Simulation summary

Within PBEsol on HSE06 geometries, a complex of a Ti-on-Si substitution and a Sc-on-Si substitution (Ti_Si–Sc_Si) in 4H-silicon carbide in #186 (4H polytype, charge 0, spin 1/2, on the quasi-cubic site of Si and the quasi-cubic site of Si, about C1 symmetry, nucleus: Si with 4 C at 1.86 to 1.88 Å, 1.86 Å from the atom with the most spin, mean of 2 alike) is found to have an integrated spin magnetization in the atom's Voronoi volume of 0.007 electrons.
An O atom (bonded to H and C, and to In of the surface; donating an H bond to O) of intact adsorbed EtOH on bare bixbyite In2O3(111) (coverage 0.56 per nm²) was studied in PBEsol ΔSCF on r²SCAN+rVV10 geometries, where its O 1s binding energy (referenced to the vacuum level of the adsorbate-free surface, calibrated to one measured line) equals 538.05 eV and its O 1s CLS relative to the substrate component equals 2.94 eV.
Within PBEsol on r²SCAN geometries, Y_i in a-SiOCN:H (11% H) (charge 0, mean over cells' lowest sites) (remark: not checked against measurements; the glass is a bond-switching model; charge or spin leaves the guest in some cells) is found to have a heat of solution relative to bulk Y of -0.11 eV and a solution energy relative to a free Y atom of -4.72 eV.
silver in #225 (in tension along [111], other stresses relaxed) was studied in r2SCAN (remark: not checked against measurements; approximate; only a few wavevectors were tested), where its σ_true at first loss of stability (elastic instability) equals 8.72 GPa and its tensile engineering strain at first instability equals 9.3 %.